Computed values

Q: What does MACE-MPA-0 (machine-learned potential) give for Ba2SrAl2SnS9 (P-3m1)?
A: The enthalpy of formation is -1.1 eV per atom.

Q: What does RPA@r2SCAN give for WGe (P4/nmm)?
A: The enthalpy of formation is 0.1 eV per atom.

Q: What does r2SCAN+D3(BJ) give for Hf<sub>3</sub>PtSe<sub>8</sub> (P-3m1)?
A: The enthalpy of formation is -1.3 eV per atom.

Task: estimate the SevenNet-l3i5 (machine-learned potential) result for ZrV<sub>3</sub>Se<sub>8</sub> (R-3m) (remark: doubtful: it includes the strain energy of another functional's geometry).
Answer: enthalpy of formation -0.8 eV per atom